Simulation summary

underdense amorphous InGaZnO₄ of density 5.53 g/cm³, O atom (bonded to 1 In, 1 Ga and 2 Zn; 3.15 Å from the defect) at interstitial H (charge +1; as a hydroxyl; nearest metals In at 2.6 Å, In at 2.6 Å, Zn at 2.8 Å, Ga at 3.0 Å and Ga at 3.0 Å) by DFT-r2SCAN (remark: such values missed their lab check; a learned potential made the glass) => quadrupole coupling C_Q of ¹⁷O -2.22 MHz, field-gradient asymmetry η 0.55